Sr16MnGe15O48 in Fm-3m, (100) surface; DFT-r2SCAN; surface energy 1.25 J/m2
rhombohedral Sc5GeTe4 in R-3m, (01-12) surface plane; r2SCAN+rVV10; surface energy 0.91 J/m2
monoclinic Sc2WC2 in C2/c, (11-1) surface plane; DFT-r2SCAN; surface energy 2.16 J/m2
hexagonal Ti6ZnGa in P-6m2, (20-21) surface plane; DFT-r2SCAN; surface energy 1.86 J/m2
Tl3SiTe3 in P-1, (011) surface; r2SCAN+rVV10; surface energy 0.26 J/m2
tetragonal Sr16ScRh7Ta8O48 in I4/m, (100) surface plane; DFT-r2SCAN; surface energy 1.54 J/m2
monoclinic Ag3BiTe4 in C2/m, (100) surface plane; r2SCAN+rVV10; surface energy 0.47 J/m2
orthorhombic In3PTe3 in Pmn21, (010) surface plane; DFT-r2SCAN; surface energy 0.37 J/m2
orthorhombic Sr3Pt2Ga in Pnma, (102) surface plane; DFT-r2SCAN; surface energy 0.57 J/m2
Cd2SnGeP4 in I-4, (110) surface; DFT-r2SCAN; surface energy 0.71 J/m2
rhombohedral Bi2AsSe in R-3m, (01-18) surface plane; r2SCAN+rVV10 (remark: perhaps lowered by a distortion); surface energy 0.32 J/m2
marcasite-type RuN2, (120) surface plane; DFT-r2SCAN; surface energy 1.41 J/m2
orthorhombic Y6Co2In in Immm, (010) surface plane; DFT-r2SCAN; surface energy 1.19 J/m2
cubic ScMg2Ag in F-43m, (311) surface plane; DFT-r2SCAN; surface energy 1.17 J/m2
rhombohedral Fe2SiO4 in R3m, (10-11) surface plane; DFT-r2SCAN (remark: may be polar); surface energy 1.52 J/m2
Cu5Ge2Se7 in C2, (001) surface; DFT-r2SCAN; surface energy 0.46 J/m2